Formula & Space group & System & Theory & Theoretical band-gap energy [eV] \\
\hline
Pb2SnTiO6 & Fm-3m & (001)-plane biaxial strain: +2.25%, cell clamped out of plane & GLLB-SC & 4.14 \\
AgH4WNSe4 & I-4 & in the AgH4WNS4 lattice & DD-RSH-CAM & 2.01 \\
Sr3Ga2O6 & R-3c & - & HSEsol & 3.94 \\
ordered SnS1.5Se0.5 & C2/m & - & rev-vdW-DF2 & 0.50 \\
In6AlAs6P & R3m & (0001) plane strained biaxially by -1% & DFT-r2SCAN & 0.40 \\
ordered Mg0.4Hg0.4Zn0.2Se & Imm2 & - & B3LYP & 1.90 \\
ordered MgS0.25Se0.5Te0.25 & C222 & uniaxial [001] strain of -0.8% & DFT-r2SCAN & 2.90 \\
FeCoPd4Ni10 & C2/m & -0.5% uniaxial strain along [010] & DFT-HSE06 & 0.00 \\